Simulation summary

An O atom (bonded to 1 In and 3 Ga; 3.43 Å from the defect) at an O vacancy (charge +2; the missing O was bonded to 2 In and 1 Ga; nearest metals Ga at 2.1 Å, In at 2.2 Å, In at 2.4 Å, Ga at 2.9 Å and Ga at 3.4 Å) in amorphous indium-gallium oxide (1:2 In:Ga) was studied in LAK on r2SCAN geometries (remark: such values missed their lab check; a learned potential made the glass; the sign means little, as η is near 1), where its quadrupole coupling C_Q of ¹⁷O equals 2.19 MHz.
An O atom (bonded to 3 In and 1 Ga; 2.81 Å from the defect) at an O vacancy holding one H (charge +1; as H on metal; the missing O was bonded to 2 In and 1 Ga; nearest metals Ga at 1.9 Å, In at 2.3 Å, In at 2.6 Å, In at 3.2 Å and In at 3.4 Å) in amorphous indium-gallium oxide (2:1 In:Ga) was studied in r²SCAN (remark: such values missed their lab check; a learned potential made the glass), where its quadrupole coupling C_Q of ¹⁷O equals 1.66 MHz and its field-gradient asymmetry η equals 0.50.
An O atom (bonded to 1 In, 1 Ga and 2 Zn at 1.90 to 2.11 Å) in In-Ga-Zn oxide (amorphous, 3:2:1 metal atomic ratio) (defect-free, melt-quenched sample 6) was studied in LAK on r2SCAN geometries (remark: such values missed their lab check; a learned potential made the glass), where its quadrupole coupling C_Q of ¹⁷O equals 2.54 MHz.
Within LAK on r2SCAN geometries, an O atom (bonded to 2 Ga and 1 Zn; 3.52 Å from the defect) at an O vacancy (charge +2; the missing O was bonded to 3 Ga; nearest metals Ga at 2.7 Å, Ga at 2.7 Å, Ga at 3.3 Å, Zn at 3.3 Å and Ga at 3.3 Å) in amorphous gallium-zinc oxide (2:1 Ga:Zn) (remark: such values missed their lab check; a learned potential made the glass) is found to have a quadrupole coupling C_Q of ¹⁷O of 4.66 MHz.
An O atom (bonded to 3 In; 3.36 Å from the defect) at interstitial H (charge -1; as a hydroxyl; nearest metals In at 2.5 Å, In at 2.5 Å, In at 2.6 Å, In at 2.9 Å and In at 2.9 Å) in amorphous indium-zinc oxide (5:1 In:Zn) was studied in HSE06 on r2SCAN geometries (remark: such values missed their lab check; a learned potential made the glass; the structure isn't a minimum in HSE06; it may ionize in a larger cell; metals trap two of the electrons, and in HSE06 such forms are almost never as stable as charge +1; includes a lasting rearrangement of the glass), where its quadrupole coupling C_Q of ¹⁷O equals 5.88 MHz.
An O atom (bonded to 3 Ga; 3.31 Å from the defect) at interstitial H (charge +1; as a hydroxyl; nearest metals Ga at 2.3 Å, Ga at 2.3 Å, Ga at 2.5 Å, Ga at 3.3 Å and Ga at 3.3 Å) in amorphous gallium-zinc oxide (5:1 Ga:Zn) was studied in HSE06 on r2SCAN geometries (remark: such values missed their lab check; a learned potential made the glass), where its quadrupole coupling C_Q of ¹⁷O equals 4.59 MHz.
An O atom (bonded to 1 In, 1 Ga and 1 Zn at 1.78 to 2.02 Å) in In-Ga-Zn oxide (amorphous, 1:2:1 metal atomic ratio) (defect-free, melt-quenched sample 6) was studied in r2SCAN with semicore states (remark: such values missed their lab check; a learned potential made the glass), where its quadrupole coupling C_Q of ¹⁷O equals 6.10 MHz.
An O atom (bonded to 2 In and 1 Ga; 3.40 Å from the defect) at an O vacancy holding one H (charge +1; as H on metal; the missing O was bonded to 2 Ga and 1 Zn; nearest metals Ga at 1.9 Å, Ga at 1.9 Å, Zn at 2.3 Å, Zn at 3.6 Å and Zn at 3.7 Å) in In-Ga-Zn oxide (amorphous, 1:4:1 metal atomic ratio) was studied in HSE06 on r2SCAN geometries (remark: such values missed their lab check; a learned potential made the glass), where its quadrupole coupling C_Q of ¹⁷O equals 5.50 MHz.